{"formula": "K2Ca2I5Br", "sg": "P1", "xc": "r2SCAN+rVV10", "energy of mixing from KCaBr3 and KCaI3 in the R-3 structure [meV/atom]": 3.361}